Simulation summary

compound	theory	remark	result
RuOF₄ + GeH₄ → RuH(O)F₃ + GeH₃F (gas-phase ligand exchange)	r²SCAN-D4 on a saddle from the learned potential OrbMol-v2	not checked against measurements; DFT didn't confirm this saddle	saddle-point electronic energy on the singlet PES relative to the reactant asymptote 16.2 kJ/mol
IrH(CO)₄ + SiF₂ → Ir(SiHF₂)(CO)₄ (insertion, gas phase)	PBE0-D3(BJ) on a saddle from the learned potential OrbMol-v2	not checked against measurements; DFT didn't confirm this saddle	saddle-point electronic energy on the singlet PES relative to the reactant asymptote 148.2 kJ/mol
the gas-phase abstraction AlH(CH3)2 + F → Al(CH3)2 + HF	ωB97M-V on a saddle from the learned potential OrbMol-v2	not checked against measurements; DFT didn't confirm this saddle	E_elec(TS) − E_elec(separated reactants) on the doublet surface -221.1 kJ/mol
the gas-phase protolysis Pt(CH3O)F5 + CH3OH → Pt(CH3O)2F4 + HF	PBE0-D3(BJ) on a saddle from the learned potential OrbMol-v2	not checked against measurements; DFT didn't confirm this saddle; a species has a lower, rearranged form; strong spin-orbit coupling is left out	transition-state electronic energy relative to the separated reactants, triplet path, step 1 of 2 11.6 kJ/mol